RPBE + dilute-defect thermodynamics run on Al3Sc (Pm-3m), Al-rich by 0.2 at.% (remark: the same calculation in r2SCAN missed its lab check on diffusion in compounds; no saddle was resolved above the path's highest minimum; the saddle point is unconfirmed) finished: apparent activation energy for interstitial-mediated diffusion at 300 °C, Al interstitial, formation plus migration = 2.51 eV
PBEsol + dilute-defect thermodynamics run on AlHf (Cmcm), Al-rich by 0.2 at.% (remark: the same calculation in r2SCAN missed its lab check on diffusion in compounds) finished: apparent activation energy for b-axis diffusion at 300 °C, Al interstitial mechanism, formation plus migration = 3.97 eV
RPBE + dilute-defect thermodynamics run on Al3V (I4/mmm), TiAl3-type (D0_22), 0.2 at.% V-rich (remark: the same calculation in r2SCAN missed its lab check on diffusion in compounds; a lower path may exist) finished: apparent activation energy for diffusion parallel to c by the Al interstitial mechanism at 300 °C, formation and migration energies combined = 6.04 eV, apparent activation energy for diffusion parallel to c by the V interstitial mechanism at 300 °C, formation and migration energies combined = 5.71 eV
r2SCAN + dilute-defect thermodynamics run on Al2Sc (Fd-3m), Al-rich by 0.2 at.% (remark: this method missed its lab check on diffusion in compounds; a lower path may exist) finished: apparent activation energy for interstitial-mediated diffusion at 300 °C, Al interstitial, formation plus migration = 3.64 eV, apparent activation energy for interstitial-mediated diffusion at 300 °C, Sc interstitial, formation plus migration = 6.47 eV